We ran r2SCAN on monoclinic CaNb4Se8 [C2/m] and found that its average QTAIM charge of Ca is 1.51 e, its average QTAIM charge of Nb is 1.50 e and its average QTAIM charge of Se is -0.94 e. When orthorhombic Ag2CuHF6 [Pmn21] is calculated with r2SCAN+U, the per-atom electron population of the occupied F(2p) states is 5.7 and the occupied F 2p band center relative to the valence band maximum is -4.03 eV.